Computed values

compound, symmetry, functional, E_f [eV/atom]
CuNbO4, Pbcm, r2SCAN, -1.9
IrO5P2, C2, r2SCAN+rVV10, -1.8
CZr3, R3m, r2SCAN, -0.5
B2MoO6, P1, r2SCAN, -2.3
OSeTe, P21, r2SCAN+rVV10, -0.5
Cl3LuRb, P63/mmc, HSEsol, -2.0
BeCs2MoO4, F-43m, r2SCAN, -2.0
Ra4Bi2O9, P-1, r2SCAN, -2.1
HfCo2Bi, P63/mmc, r2SCAN+rVV10, -0.1
Mg4GeSiO8, F-43m, r2SCAN, -2.8
AlCu5O3S, Pca21, r2SCAN+rVV10, -1.1
Cu3Sb2, P3, r2SCAN+rVV10, 0.0
AsCaZr, Cmme, r2SCAN, -0.7
Co7Fe6Ni10O40Si7, Pm, r2SCAN, -1.8
NbSe4Sn, P312, r2SCAN+rVV10, -0.7
CaIn2O2, Ibam, r2SCAN, -1.7